Task: estimate the r2SCAN result for a (112̄2) Ru grain boundary containing one C atom in each of interstitial voids 1 and 2.
Answer: excess volume 0.554 Å and specific resistance 0.657 fΩ m²

Q: What does CCSD(T) at the basis limit give for the loss of CH₂CHF from F₃Si–CH₂CHF₂?
A: The barrier is 1.403 eV and the reaction energy is -0.585 eV.

Task: estimate the HSE06 result for lithium migrating along the O-Si(IV)-O linkage at the interface between Si(001) and SiO₂ at a strain of +1.0% and a total charge of +1 (model A, around site 30, Si-O-Si angles of 161° and 154°).
Answer: migration barrier 0.94 eV

Task: estimate the HSE06 (VASP, on relaxed structures) result for Ga hopping along O-Si⁴⁺-O at a Si(110)/SiO2 interface, model E (around 18: Si-O-Si 146° and 124°) with charge +1.
Answer: formation energy relative to the atom in crystalline Si and a host with the same charge 2.33 eV

Task: estimate the r2SCAN result for the In-for-Si substitution at plane 3, site 1 (4-fold coordinated by Si) in a-Ti₀.₅₀Si₀.₅₀-on-Si contact sample 7.
Answer: volume added by the dopant 7.93 Å³, energy left once the dopant is taken out 0.00055 eV and volume change left once the dopant is taken out, in size 0.13 Å³

Task: estimate the CCSD(T) at the basis limit result for the insertion reaction of AlH with the FH₂Si–NH₂ σ bond.
Answer: binding energy of the complex 45.07 kJ/mol, insertion barrier 35.98 kJ/mol and reaction energy -125.35 kJ/mol

Task: estimate the r2SCAN result for the Sn-for-Ge substitution at plane 3, site 1 (4-fold coordinated by Ge) in a-Ti₀.₅₀Ge₀.₅₀-on-Ge contact sample 2.
Answer: volume added by the dopant 6.31 Å³, energy left once the dopant is taken out 0.00041 eV and volume change left once the dopant is taken out, in size 0.20 Å³

Task: estimate the r2SCAN (VASP, relaxed, k points: 4, spin orbit: False) result for the Sb-for-Si substitution at plane 2, site 1 (4-fold coordinated by Si) in a-Co₀.₅₀Si₀.₅₀-on-Si contact sample 4.
Answer: segregation energy from the bulk -0.71 eV, shift of the electron barrier -0.320 eV and volume added by the dopant 8.52 Å³

Task: estimate the r2SCAN result for a Σ9(114) grain boundary in Mo with O in hole 1 and C in hole 3 and S for its tight atom.
Answer: excess volume 1.32 Å and specific resistance 1.848 fΩ m²

Task: estimate the a tunnelling model on HSE06 + spin-orbit coupling result for In substituting for Ge in the amorphous Ti₀.₅₀(Si,Ge)0.50 contact film on Si₀.₅Ge₀.₅ (site 11 with 4 Ti, 2 Ge and 1 Si neighbors, wide sample 4).
Answer: log10 of the contact resistivity in Ω cm² -8.82

Task: estimate the RPA (VASP) result for chemisorbed O on 1 ML of Cu on Rh-covered Ru(0001) strained by +3%.
Answer: O adsorption energy from 1/2 to 1 ML 0.32 eV

Task: estimate the a tunnelling model on HSE06 + spin-orbit coupling result for Ga substituting for Si in atomic plane 3 of the interface between amorphous Ti₀.₅₀(Si,Ge)0.50 and Si₀.₅Ge₀.₅ (site 1, coordinated by 3 Ge and 1 Si, sample 4).
Answer: log10 of the contact resistivity in Ω cm² -9.13

Q: What does r2SCAN (our DFT code, four layers) give for oxygen adsorbed on a Co bilayer on Ni(111) at a strain of -2%?
A: The O adsorption energy at 1/4 ML is -2.62 eV and the O adsorption energy from 1/4 to 1/2 ML is -1.56 eV.

Task: estimate the LDA (CP2K, on a learned potential's structure, grid ry: 600, mesh ang: 28, transmission mesh ang: 130) result for the (101̄1) ruthenium grain boundary containing a substitutional sulfur impurity at its spacious site.
Answer: specific resistance 0.636 fΩ m²

Task: estimate the r2SCAN result for sample 17 of the junction between amorphous Ti₀.₅₀(Si,Ge)0.50 and the underlying Si₀.₅Ge₀.₅ with one P atom in an interstice of the film (site 3, coordination shell of 2 Ti, 2 Ge and 2 Si).
Answer: volume added by the dopant 7.86 Å³, energy left once the dopant is taken out 0.00064 eV and volume change left once the dopant is taken out, in size 0.31 Å³

Task: estimate the PET-MAD (a learned potential) result for the iridium (111) surface with adsorbed O from an O₂ exposure of 100 × 10⁻⁶ Torr·s at 300 K.
Answer: adsorption energy of the last O atoms -2.13 eV and mean O adsorption energy -2.44 eV